At the DFT-r2SCAN level, trigonal AuGe2Ni (space group No. 164) shows a shear modulus of 39.6 GPa, a Young's modulus of 108 GPa, a Poisson ratio of 0.36, a density of 10.3 g/cm³, a hydrostatic bulk modulus of 127 GPa and a universal anisotropy index of 0.45. According to r²SCAN+rVV10, monoclinic lithium tetraamidoaluminate (space group No. 14) has a shear modulus of 9.5 GPa, a Young's modulus of 24.0 GPa, a Poisson ratio of 0.25, a density of 1.39 g/cm³, a hydrostatic bulk modulus of 16.3 GPa and a universal anisotropy index of 0.94. At the r²SCAN+rVV10 level, Ca3Zn2Bi4 (space group C2/m) shows a shear modulus of 21.2 GPa, a Young's modulus of 54.0 GPa, a Poisson ratio of 0.27, a density of 7.18 g/cm³, a hydrostatic bulk modulus of 38.7 GPa and a universal anisotropy index of 0.82. Experimentally, Mn3C (Pnma) has a density of 7.53 g/cm³ (X-ray). According to DFT-r2SCAN, orthorhombic trimanganese carbide (space group No. 62) has a shear modulus of 86.0 GPa, a Young's modulus of 207 GPa, a Poisson ratio of 0.20, a density of 6.84 g/cm³, a hydrostatic bulk modulus of 114 GPa and a universal anisotropy index of 0.95.